Calculated properties

At the MS-B86bl level, RaSrSTe (R3m) (+1% [0001] uniaxial strain) shows a strain energy per atom of 0.460 meV per atom and an axial stress under uniaxial loading (tensile positive) of 0.446 GPa.
According to MS-PBEl, TlAlPAs (R3m) (remark: doubtful: the gap is so narrow that the bands may be inverted) has a directionally averaged hole effective mass (harmonic mean) of 0.059 mₑ.
According to PBEsol, In4SbN3 (Pm-3m) has a formation energy of 0.84 eV per atom.
At the r2SCAN level, Mo2Nb3N5 (P-6m2) shows an electron-phonon resistivity at 300 K of 99.0 uOhm cm.
According to DD-r2SCANH, CaMg5P4 (P-3m1) (biaxially strained by +0.8% in the (0001) plane) has a calculated band-gap energy of 2.25 eV.
At the HSE06 level, YLaInSn (F-43m) (remark: without LO-TO splitting) shows a highest phonon wavenumber at q = 0 (without LO–TO splitting) of 117 1/cm.
At the rSCAN level, TaNb3Ni4Ga4 (P-43m) (remark: doubtful: the gap is so narrow that the bands may be inverted) shows a CBM effective mass of 0.34 mₑ.
At the AM05 level, MgFeF6 (R-3) shows a spin polarisation of the electronic states near the Fermi level of -100 % and a maximum atom-resolved spin moment of 1.699 μB.
At the PBEsol level, LiTi2IO6 (R3) shows a c33 of 156.9 GPa, a c44 of 80.20 GPa, a Poisson's ratio (Hill) of 0.321, a longitudinal acoustic velocity (polycrystalline average) of 6.325 km s⁻¹, a transverse elastic wave velocity in the polycrystal of 3.248 km s⁻¹ and an elastic-constant Debye temperature TD of 485.4 K.
At the DSH level, Sb2Se2BrCl (Cm) shows a calculated band-gap energy of 1.51 eV.
According to PBEsol, Ga2NAs (P3m1) (under biaxial strain of +1% in the (0001) plane, other dimensions fixed) has an electronic DOS in a window of about ±0.2 eV centered on the Fermi energy of 0.139 states/eV per atom, a direction-averaged Drude plasma frequency of 2.528 eV, an in-plane Drude plasma frequency of 2.801 eV, a c-axis Drude plasma frequency of 1.867 eV, an orientation-averaged ρλ product of 43.67 10⁻¹⁶ Ω m² and a basal-plane ρλ of 35.28 10⁻¹⁶ Ω m².
At the MACE-MPA-0+D3(BJ) (machine-learned potential) level, Rb4I3BrF4 (Amm2) shows a volume of 29.1 A^3/atom.